When Cu<sub>5</sub>NiCo<sub>2</sub> intermetallic (I4/mmm) is calculated with DFT-PBEsol, the ΔE<sub>f</sub> is 0.2 eV per atom.
We ran DFT (LDA) on TiSi<sub>3</sub>C<sub>4</sub> (P-4m2) (remark: doubtful: it includes the strain energy of another functional's geometry) and found that its ΔE<sub>f</sub> is -0.1 eV per atom.
We ran DFT-r2SCAN on AlTlZnSeS<sub>2</sub>Te (P1) and found that its ΔE<sub>f</sub> is -0.7 eV per atom.
We ran WC on HfV<sub>2</sub>In<sub>4</sub> intermetallic (I4/mmm) (remark: doubtful: it includes the strain energy of another functional's geometry) and found that its ΔE<sub>f</sub> is 0.1 eV per atom.
When ordered Mg<sub>3</sub>Ga<sub>0.5</sub>Al<sub>0.5</sub> (P4/mmm) is calculated with optB88-vdW, the ΔE<sub>f</sub> is -0.1 eV per atom.
When Co<sub>3</sub>Pt intermetallic (Pm-3m) is calculated with DFT-PBEsol, the ΔE<sub>f</sub> is 0.0 eV per atom.
We ran DFT-r2SCAN on MgCuIn (F-43m) and found that its ΔE<sub>f</sub> is -0.1 eV per atom.
We ran DFT-HSE06 on HfSn<sub>2</sub>PtS<sub>8</sub> (hafnium tin platinum sulfide) (C2/m) and found that its ΔE<sub>f</sub> is -0.7 eV per atom.
When Pt3Pd2 (P-3m1) is calculated with RPA@r2SCAN, the ΔE<sub>f</sub> is 0.0 eV per atom.
We ran DFT-r2SCAN on Ta<sub>3</sub>TiC<sub>2</sub> (tantalum titanium carbide) (P-3m1) and found that its ΔE<sub>f</sub> is -0.7 eV per atom.
We ran BEEF-vdW on ZnPb<sub>3</sub>SeTe<sub>3</sub> (Pm) and found that its ΔE<sub>f</sub> is -0.4 eV per atom.
We ran DFT-PBEsol on CGeSi<sub>4</sub> (Imm2) and found that its ΔE<sub>f</sub> is 0.2 eV per atom.
When Zr<sub>4</sub>Al intermetallic (I4/m) is calculated with optB88-vdW, the ΔE<sub>f</sub> is -0.2 eV per atom.
We ran SCAN on Sn4SSe2Te (P2/m) (remark: doubtful: it includes the strain energy of another functional's geometry) and found that its ΔE<sub>f</sub> is -0.3 eV per atom.
When ZrScSi<sub>2</sub>Sb<sub>2</sub> (P4mm) is calculated with DFT-PBEsol, the ΔE<sub>f</sub> is -0.6 eV per atom.
When MgTiCuZn intermetallic (F-43m) is calculated with WC, the ΔE<sub>f</sub> is -0.1 eV per atom.
When Ti<sub>2</sub>NbGe<sub>6</sub> (titanium niobium germanide) (C222) is calculated with PET-MAD-S 1.6 (machine-learned potential), the ΔE<sub>f</sub> is -0.4 eV per atom.
When LaCo2PbSi (I4mm) is calculated with mBEEF (remark: doubtful: it includes the strain energy of another functional's geometry), the ΔE<sub>f</sub> is -0.4 eV per atom.
When ordered Zr<sub>0.5</sub>Ti<sub>1.5</sub>NS (P3m1) is calculated with SevenNet-0 (machine-learned potential), the ΔE<sub>f</sub> is -1.6 eV per atom.
When Co<sub>2</sub>Fe<sub>7</sub> intermetallic (P-31m) is calculated with PET-OMat-S (machine-learned potential), the ΔE<sub>f</sub> is 0.1 eV per atom.
We ran vdW-DF3-opt1 on ordered Mg<sub>0.5</sub>Zn<sub>0.5</sub>InF<sub>3</sub> (Fm-3m) and found that its ΔE<sub>f</sub> is -2.5 eV per atom.
We ran WC on ordered Hf<sub>1.5</sub>Ti<sub>1.5</sub>In (C222) and found that its ΔE<sub>f</sub> is -0.2 eV per atom.
When KTaF6 (Fm-3m) is calculated with PET-MAD-S 1.6 (machine-learned potential), the ΔE<sub>f</sub> is -3.5 eV per atom.
We ran MACE-MPA-0 (machine-learned potential) on ZrWSe<sub>4</sub> (zirconium tungsten selenide) (P2/m) (remark: doubtful: it includes the strain energy of another functional's geometry) and found that its ΔE<sub>f</sub> is -0.8 eV per atom.